{"compound": "GaCo₂Y₃", "space_group": "P4/mmm", "method": "HSE03", "density of states within about 0.2 eV of the Fermi energy [states/eV per atom]": 0.476, "highest spin moment of any atom [μB]": 1.699}
{"compound": "AlCuTa", "space_group": "Imma", "method": "r2SCAN", "ρ_calc [g cm⁻³]": 10.50, "mean nearest-neighbour distance [Å]": 2.601, "lattice parameter a [Å]": 4.914, "b-axis length [Å]": 5.047, "unit cell dimension c [Å]": 6.926, "average Ta-site bond length (16 nearest neighbors) [Å]": 2.936}